Sr2Na4SeS3 [Cm, no. 8] was studied in DFT-PBEsol, where its S–neighbour distance averaged over the 7 closest atoms equals 2.899 Å and its Se–neighbour distance averaged over the 7 closest atoms equals 2.956 Å.